Computed values

- wurtzite gallium nitride, complex of a boron dopant on a gallium site and a nitrogen self-interstitial (B_Ga–N_i), charge +1, spin 1, about Cs symmetry, nucleus: Ga with 4 N at 1.96 to 2.03 Å, 3.37 Å from the atom with the most spin: DD-PBE0 on HSE06 geometries ⁶⁹Ga quadrupole coupling constant -9.63 MHz, Voronoi spin population of the atom 0.003 electrons
- gas-phase reaction Al(dmap)I2 → Al(dmap)I + I, dmap: 1-dimethylamino-2-propoxide: a collision-limit estimate on CCSD(T)//PBE0-D3(BJ) with Lindemann falloff (remark: not checked against measurements) upper bound on the rate constant as log10(k/s⁻¹), 300 °C, 100 Pa N2 -16.5